DFT results

formula; space group; functional; Debye characteristic temperature from elastic data [K]
ZnAgCuSr2; Cm; MACE-MPA-0 (machine-learned potential); 185.1